First-principles data

sulvanite copper niobium sulfide (#215), temperature: 300, doping: 20; DFT-r2SCAN; complexity factor with 10²⁰ electrons per cm³ at 300 K: 3.0; ratio of the best axis's peak power factor with electrons at 300 K to the worst axis's at that doping: 1.0; complexity factor with 10²⁰ holes per cm³ at 300 K: 2.7; ratio of the best axis's peak power factor with holes at 300 K to the worst axis's at that doping: 1.0